interstitial O near the interface of ZrO2/SiO2 on Si(001) (1.5 Å into the amorphous SiO2 from interface 3, the second interface of SiO2 with ZrO2, bonded to 1 O + 1 Si at charge 0, bonded to 2 Si at charge -2) was studied in r²SCAN (remark: one site in one model; shallow levels aren't counted), where its stable charge across the gap of Si equals -2 e.
a Si dangling bond (backed by two Si and one O) with As in place of the Si near the interface of HfO2/SiO2 on Si(001) (0.5 Å inside the Si from interface 4, where its bottom (001) surface meets SiO2) was studied in r²SCAN (remark: one site in one model; shallow levels aren't counted), where its stable charge across the gap of Si equals 0.00 e.
a Si dangling bond (backed by two N and one O) with added S near the interface of Si4O5N2 on Si(001) (4.1 Å into the amorphous Si4O5N2 from interface 1) was studied in TASK (remark: one site in one model; shallow levels aren't counted; a lower structure may be missing; the passivant also bonds to other atoms), where its stable charge across the gap of Si equals -1 e.
Within r²SCAN, B on Si's site with added H near the interface of HfO2 on Si(001) (3.1 Å into the Si from interface 1, the upper (001) face of Si against HfO2) (remark: one site in one model; shallow levels aren't counted; the passivant doesn't stay bonded at the defect; its depth differs with its charge) is found to have a stable charge across the gap of Si of 0.00 e.
Within r²SCAN, substitutional C_Si near the interface of Si3N4 with an Si(001) substrate (3.8 Å from interface 1 on the Si side) (remark: one site in one model; shallow levels aren't counted) is found to have a stable charge across the gap of Si of 0.00 e.
Within TASK, N on O's site near the interface of SiO2 on Si(001) (5.5 Å deep in the a-SiO2 layer measured from interface 2, bonded to 2 Si) (remark: one site in one model; shallow levels aren't counted) is found to have a stable charge across the gap of Si of -1 e.
interstitial O near the interfaces of the Si(001)/SiO2/Hf0.5Zr0.5O2 stack (1.9 Å into the amorphous Hf0.5Zr0.5O2 from interface 3, the second interface of SiO2 with Hf0.5Zr0.5O2, bonded to 1 Hf + 1 O + 1 Zr at charge 0, bonded to 1 Hf + 1 Zr at charge -2) was studied in TASK (remark: one site in one model; shallow levels aren't counted; includes a wider rearrangement of the stack; the defect moves or rebonds away from this site; its depth differs with its charge), where its stable charge across the gap of Si equals -2 e.